| Formula | Space group | Method | Incompressibility [GPa] |
|---|---|---|---|
| La3Ir2 | R-3 | PBEsol | 66 |
| Hf4ZrN4 | C2/m | r2SCAN | 236 |
| zirconium niobium germanide Zr2NbGe2 | No. 127 | r2SCAN | 150 |
| Th5Sn3 | P63/mcm | r2SCAN+rVV10 | 78 |